Calculated properties

1. free-standing 2H-MoSe2 monolayer with Si at the Mo site: hybrid DFT (HSE06) (remark: such sites, shapes and spins missed their lab check) d_min(Si–Se) in charge state +1 2.34 angstrom, Bader (QTAIM) charge of the Si atom, q = +1 1.74 e, d_min(Si–Se) in charge state 0 2.35 angstrom, Bader (QTAIM) charge of the Si atom, q = 0 1.82 e, net spin polarization N_↑ − N_↓ in the -1 charge state 1 Bohr magnetons, d_min(Si–Se) in charge state -1 2.35 angstrom
2. orthorhombic germanium selenide, Si at an interstitial site: r2SCAN+rVV10 (remark: this charge state isn't settled) nearest-neighbour distance dNN of Si (neighbour: Se), charge +4 2.28 angstrom, nearest-neighbour distance dNN of Si (neighbour: Se), charge +2 2.28 angstrom, nearest-neighbour distance dNN of Si (neighbour: Se), charge 0 2.27 angstrom